compound	case	method	result
an isolated pair of neutral S and Tl atoms	lowest electronic state found	scalar-relativistic r²SCAN	energy gap between the two lowest electronic configurations found at 0.3 Å 0.01 eV; energy gap between the two lowest electronic configurations found at 0.35 Å 0.43 eV; energy gap between the two lowest electronic configurations found at 0.4 Å 0.48 eV; energy gap between the two lowest electronic configurations found at 0.45 Å 0.09 eV; energy gap between the two lowest electronic configurations found at 0.5 Å 0.52 eV; energy gap between the two lowest electronic configurations found at 0.6 Å 0.46 eV
helium–scandium neutral-atom pair in isolation	lowest electronic state found	scalar-relativistic r²SCAN	energy gap between the two lowest electronic configurations found at 0.8 Å 0.02 eV; energy gap between the two lowest electronic configurations found at 0.9 Å 0.07 eV; energy gap between the two lowest electronic configurations found at 1 Å 0.08 eV; energy gap between the two lowest electronic configurations found at 1.1 Å 0.09 eV; energy gap between the two lowest electronic configurations found at 1.2 Å 0.09 eV; energy gap between the two lowest electronic configurations found at 1.3 Å 0.11 eV
nickel–palladium neutral-atom pair in isolation	lowest electronic state found	scalar-relativistic r²SCAN	energy gap between the two lowest electronic configurations found at 0.9 Å 0.30 eV; energy gap between the two lowest electronic configurations found at 1 Å 0.35 eV; energy gap between the two lowest electronic configurations found at 1.1 Å 0.35 eV; energy gap between the two lowest electronic configurations found at 1.2 Å 0.33 eV; energy gap between the two lowest electronic configurations found at 1.3 Å 0.28 eV; energy gap between the two lowest electronic configurations found at 1.4 Å 0.10 eV
technetium–tellurium neutral-atom pair in isolation	lowest electronic state found	scalar-relativistic r²SCAN	energy gap between the two lowest electronic configurations found at 0.45 Å 0.63 eV; energy gap between the two lowest electronic configurations found at 0.6 Å 0.72 eV; energy gap between the two lowest electronic configurations found at 0.7 Å 0.20 eV; energy gap between the two lowest electronic configurations found at 0.8 Å 0.62 eV; energy gap between the two lowest electronic configurations found at 1.2 Å 0.29 eV; energy gap between the two lowest electronic configurations found at 1.3 Å 0.01 eV
iridium–bismuth neutral-atom pair in isolation	lowest electronic state found	scalar-relativistic r²SCAN	energy gap between the two lowest electronic configurations found at 0.5 Å 0.81 eV; energy gap between the two lowest electronic configurations found at 0.7 Å 0.92 eV; energy gap between the two lowest electronic configurations found at 0.8 Å 0.94 eV; energy gap between the two lowest electronic configurations found at 0.9 Å 0.97 eV; energy gap between the two lowest electronic configurations found at 1 Å 0.99 eV; energy gap between the two lowest electronic configurations found at 1.1 Å 0.94 eV
argon–iodine neutral-atom pair in isolation	lowest electronic state found	scalar-relativistic r²SCAN	energy gap between the two lowest electronic configurations found at 1.2 Å 0.05 eV; energy gap between the two lowest electronic configurations found at 1.3 Å 0.77 eV; energy gap between the two lowest electronic configurations found at 2.8 Å 0.62 eV; energy gap between the two lowest electronic configurations found at 3 Å 0.37 eV; energy gap between the two lowest electronic configurations found at 3.25 Å 0.19 eV; energy gap between the two lowest electronic configurations found at 3.5 Å 0.09 eV
magnesium–niobium neutral-atom pair in isolation	lowest electronic state found	scalar-relativistic r²SCAN	energy gap between the two lowest electronic configurations found at 0.2 Å 0.94 eV; energy gap between the two lowest electronic configurations found at 0.4 Å 0.62 eV; energy gap between the two lowest electronic configurations found at 0.45 Å 0.27 eV; energy gap between the two lowest electronic configurations found at 0.6 Å 0.28 eV; energy gap between the two lowest electronic configurations found at 0.7 Å 0.66 eV; energy gap between the two lowest electronic configurations found at 0.8 Å 0.42 eV
ruthenium–rhodium neutral-atom pair in isolation	lowest electronic state found	scalar-relativistic r²SCAN	energy gap between the two lowest electronic configurations found at 0.3 Å 0.16 eV; energy gap between the two lowest electronic configurations found at 0.35 Å 0.30 eV; energy gap between the two lowest electronic configurations found at 0.4 Å 0.48 eV; energy gap between the two lowest electronic configurations found at 0.45 Å 0.73 eV; energy gap between the two lowest electronic configurations found at 0.5 Å 0.67 eV; energy gap between the two lowest electronic configurations found at 0.6 Å 0.02 eV